| compound | space group | case | functional | remark | result |
|---|---|---|---|---|---|
| 4H-silicon carbide | P6₃mc | C–Mg defect pair (C_Si–Mg_Si), 4H polytype, charge 0, spin 1, on the hexagonal site of Si and the quasi-cubic site of Si, about C1 symmetry, nucleus: C with 3 Si at 1.82 to 1.83 Å and 1 Mg at 2.09 Å, 3.12 Å from the atom with the most spin | r²SCAN on HSE06 geometries | the ground state is unsure | atomic spin population (Voronoi partitioning) 0.163 electrons |
| monoclinic hafnium oxide | - | La–Zr defect pair (La_Hf–Zr_Hf), charge +2, spin 3/2, about C1 symmetry, nucleus: La with 7 O at 2.34 to 2.42 Å, part of the defect, 4.31 Å from the atom with the most spin | HSE | - | atomic spin population (Voronoi partitioning) 0.039 electrons; atomic s spin population ρ_s (PAW sphere) 0.006 electrons; l = 1 component of the spin population in the atom's PAW sphere 0.027 electrons; N_d↑ − N_d↓ in the atom's PAW sphere 0.004 electrons; f-orbital spin population in the atom's PAW sphere 0.006 electrons |